{"compound": "GeSnSiN₄", "space_group": "I2₁2₁2₁", "method": "LDA", "m_e* [m0]": 0.29}